According to HSE06, a vacancy of In next to interstitial H in zinc-blende InP (F-43m) (charge -1, spin 1/2, about Cs symmetry, nucleus: P with 3 In at 2.51 to 2.53 Å, 4.04 Å from the atom with the most spin, mean of 2 alike) (remark: the isotropic part lacks core polarization) has an isotropic hfcc a(³¹P) of 56.9 MHz and a b(³¹P) (A∥ = a + 2b) of 6.45 MHz. According to r2SCAN on HSE06 geometries, a Hg-for-Ga substitution in cubic GaP (charge 0, spin 1/2, about Cs symmetry, nucleus: P with 4 Ga at 2.36 to 2.37 Å, 3.76 Å from the atom with the most spin, mean of 2 alike) (remark: probably depends on the cell's size; sensitive to the k-mesh; the isotropic part lacks core polarization) has an isotropic hfcc a(³¹P) of 23.7 MHz and a b(³¹P) (A∥ = a + 2b) of 15.6 MHz. According to r2SCAN on HSE06 geometries, a complex of a P-for-Si substitution and an O-site vacancy in zircon (ZrSiO4) (charge 0, spin 1/2, about Cs symmetry, nucleus: P with 3 O at 1.60 to 1.63 Å, part of the defect, 3.08 Å from the atom with the most spin) (remark: the isotropic part lacks core polarization) has an isotropic hfcc a(³¹P) of 952 MHz and a b(³¹P) (A∥ = a + 2b) of 26.2 MHz. At the PBEsol on HSE06 geometries level, B on Si's site next to P on Si's site in Si2N2O (Cmc21) (charge -1, spin 1/2, about C1 symmetry, nucleus: P with 1 O at 1.65 Å and 3 N at 1.68 to 1.74 Å, part of the defect and with the most spin) (remark: this charge is never the stable one; the isotropic part lacks core polarization; in a test radical the isotropic part was over 25% off the all-electron value) shows an isotropic hfcc a(³¹P) of 1570 MHz and a b(³¹P) (A∥ = a + 2b) of 109 MHz. At the HSE06 level, a complex of a P-for-Si substitution and a P-for-Si substitution in HfSiO4 (I4_1/amd, No. 141) (charge -1, spin 1/2, about C1 symmetry, nucleus: P with 4 O at 1.68 to 1.74 Å and 1 P at 2.23 Å, part of the defect and with the most spin) (remark: this charge is never the stable one; the isotropic part lacks core polarization) shows an isotropic hfcc a(³¹P) of 2817 MHz and a b(³¹P) (A∥ = a + 2b) of 127 MHz.